First-principles data

tetragonal Ta7Ni (space group I4/mmm, no. 139), keeping the V7Ni lattice / r²SCAN / reflectance at 589 nm 71.00 % / n(589 nm) 3.798 / imaginary part of the refractive index at 589 nm 5.419 / n(193 nm) 2.341 / imaginary part of the refractive index at 193 nm 2.553
rhombohedral MgLa2CrO6 (space group R-3, no. 148), +1.6% isotropic strain within the (0001) plane / MS1 / reflectance at 589 nm 14.89 % / n(589 nm) 2.217 / imaginary part of the refractive index at 589 nm 0.268 / n(193 nm) 2.246 / imaginary part of the refractive index at 193 nm 1.125
CsCl-type TiIr, pressure: 4 GPa / v2-sregTM / reflectance at 589 nm 44.18 % / n(589 nm) 3.788 / imaginary part of the refractive index at 589 nm 2.054 / n(193 nm) 1.110 / imaginary part of the refractive index at 193 nm 2.590
monoclinic InGa6P4Sb3 (space group Cm, no. 8), +1.5% [010] uniaxial strain, lateral dimensions fixed / PBEsol / reflectance at 589 nm 43.77 % / n(589 nm) 4.473 / imaginary part of the refractive index at 589 nm 1.367 / n(193 nm) 0.869 / imaginary part of the refractive index at 193 nm 2.441
MgSiO3 post-perovskite (space group Cmcm), -3% biaxial strain in the (001) plane, other dimensions held / r²SCAN / reflectance at 589 nm 7.384 % / n(589 nm) 1.746 / imaginary part of the refractive index at 589 nm 0.000 / n(193 nm) 1.898 / imaginary part of the refractive index at 193 nm 0.000 [lab value: unstrained MgSiO3 (enstatite (orthorhombic)): refractive index = 1.65 (at 589 nm, single value)]
NaCl-type tin(II) telluride, +1.5% [111] uniaxial strain, lateral dimensions fixed / TM / reflectance at 589 nm 70.85 % / n(589 nm) 3.128 / imaginary part of the refractive index at 589 nm 5.087 / n(193 nm) 1.286 / imaginary part of the refractive index at 193 nm 2.245 [lab value: unstrained SnTe (rock salt, Fm-3m): refractive index = 6.5 (300 K)]
trigonal InCuGaF6 (space group P312, no. 149) / PBEsol (remark: doubtful: a missing or small moment may come from starting with too little spin, or none) / reflectance at 589 nm 7.700 % / n(589 nm) 1.710 / imaginary part of the refractive index at 589 nm 0.257 / n(193 nm) 1.360 / imaginary part of the refractive index at 193 nm 0.394
V4GaGe (space group P4/mmm) / r²SCAN / reflectance at 589 nm 53.46 % / n(589 nm) 4.059 / n(193 nm) 1.821 / imaginary part of the refractive index at 193 nm 2.480
rhombohedral VWHf2C4 (space group R-3m, no. 166) / PBEsol / reflectance at 589 nm 46.20 % / n(589 nm) 2.968 / imaginary part of the refractive index at 589 nm 2.514 / n(193 nm) 2.177 / imaginary part of the refractive index at 193 nm 2.152
trigonal AuAg2SnBi (space group P3m1, no. 156) / SCAN+rVV10 / reflectance at 589 nm 80.87 % / n(589 nm) 1.605 / imaginary part of the refractive index at 589 nm 5.174 / n(193 nm) 0.805 / imaginary part of the refractive index at 193 nm 1.655
tetragonal WMn2Ge (space group P4/mmm, no. 123), +2.25% isotropic strain within the (001) plane / r²SCAN / reflectance at 589 nm 63.72 % / n(193 nm) 1.555 / imaginary part of the refractive index at 193 nm 2.913
orthorhombic Ti2WMoS8 (space group Pmm2, no. 25) / SCAN / reflectance at 589 nm 32.38 % / n(589 nm) 3.480 / n(193 nm) 1.590 / imaginary part of the refractive index at 193 nm 2.158